First-principles data

formula & system & method & remark & result \\
\hline
polar orthorhombic Hf$_{0.5}$Zr$_{0.5}$O$_2$ (space group Pca2₁) & (001) film at -2% biaxial strain, one quasi-random Hf16Zr16O64 cell, single domain, axis 1 the long one and 3 along the polarization as counted from fluorite & r2SCAN & not checked against measurements & C11 455 GPa; C22 414 GPa; C33 426 GPa; C23 152 GPa; C13 138 GPa; C12 197 GPa \\
wurtzite AlN with Zn on 12.5% of the cation sites and Mo on 4.17% of the cation sites & stress-free, one quasi-random Al40Zn6Mo2N48 cell, single domain & PBEsol & not checked against measurements; the gap is narrow, which makes responses unsure & C11 338 GPa; C12 133 GPa; C13 108 GPa; C33 298 GPa; C44 94 GPa \\
wurtzite AlN co-doped with Be (4.17% of cation sites) and Ge (4.17% of cation sites) & stress-free, one quasi-random Al44Be2Ge2N48 cell, single domain & r2SCAN & not checked against measurements & C11 404 GPa; C12 135 GPa; C13 103 GPa; C33 384 GPa; C44 122 GPa \\
wurtzite GaN co-doped with Zn (12.5% of cation sites) and W (4.17% of cation sites) & stress-free, one quasi-random Ga40Zn6W2N48 cell, single domain & HSE06 & not checked against measurements & C11 331 GPa; C12 128 GPa; C13 95 GPa; C33 342 GPa; C44 88 GPa \\
polar orthorhombic ZrO$_2$ (space group Pca2_1) with 3.12% of the cations replaced by Y and 3.12% by V & stress-free, one quasi-random Zr30YVO64 cell, single domain, axis 1 the long one and 3 along the polarization as counted from fluorite & LDA & not checked against measurements & C11 353 GPa; C22 372 GPa; C33 361 GPa; C23 125 GPa; C13 113 GPa; C12 140 GPa \\
w-Al$_{0.83}$Sc$_{0.17}$N:In with In at 16.7% of cation sites & stress-free, one quasi-random Al32Sc8In8N48 cell, single domain & HSE06 & not checked against measurements & C11 318 GPa; C12 137 GPa; C13 119 GPa; C33 282 GPa; C44 94 GPa \\
Pca2₁ HfO$_2$ with 12.5% Bi on cation sites, compensated by vacancies on 3.12% of O sites & stress-free, one quasi-random Hf28Bi4O62 cell, single domain, axis 1 the long one and 3 along the polarization as counted from fluorite & r2SCAN & not checked against measurements & C11 268 GPa; C22 338 GPa; C33 337 GPa; C23 120 GPa; C13 82 GPa; C12 117 GPa \\
polar orthorhombic (Pca21) Hf0.5Zr0.5O2 with S on 3.12% of the anion sites & stress-free, one quasi-random Hf16Zr16O62S2 cell, single domain, axis 1 the long one and 3 along the polarization as counted from fluorite & PBEsol & not checked against measurements & C11 370 GPa; C22 354 GPa; C33 340 GPa; C23 125 GPa; C13 112 GPa; C12 159 GPa \\
wurtzite AlN with Sc on 16.7% of the cation sites & stress-free, one quasi-random Al40Sc8N48 cell, single domain & r2SCAN & - & C11 352 GPa; C12 144 GPa; C13 122 GPa; C33 287 GPa; C44 111 GPa \\
polar Pca2₁ phase of HfO$_2$ with 6.25 cat.% Ti & (001) film at +1% biaxial strain, one quasi-random Hf30Ti2O64 cell, single domain, axis 1 the long one and 3 along the polarization as counted from fluorite & LDA & not checked against measurements & C11 353 GPa; C22 399 GPa; C33 378 GPa; C23 122 GPa; C13 102 GPa; C12 126 GPa \\
wurtzite GaN with Gd on 25% of the cation sites & stress-free, one quasi-random Ga36Gd12N48 cell, single domain & r2SCAN+rVV10 & not checked against measurements & C11 253 GPa; C12 127 GPa; C13 114 GPa; C33 256 GPa; C44 66 GPa \\
w-AlN:Sc with Sc at 41.7% of cation sites & stress-free, one quasi-random Al28Sc20N48 cell, single domain & PBEsol & - & C11 284 GPa; C12 153 GPa; C13 138 GPa; C33 142 GPa; C44 100 GPa \\